First-principles data

Compound & Symmetry & System & experiment & Method & Result \\
\hline
Nb & P63/mmc, #194 & - & Nb (Im-3m): band gap = 0 eV (a metal, no gap) & vdW-DF3-opt1 & computed E_gap 0.00 eV \\
FePt4Pd4 & I4/mmm & neutral C interstitial, 27-atom cell, from the pure elements & - & PET-OMat-S (machine-learned potential) & E_form 1.24 eV \\
AgScSrTe3 & P21/m, #11 & Cd_Ag, 1 in 4 & - & HSE & computed max. energy gap near E_F 1.082 eV; computed HOMO-LUMO gap 0.000 eV \\
AlFeGa & I4mm, #107 & - & - & HSE12 & computed E_gap 1.37 eV \\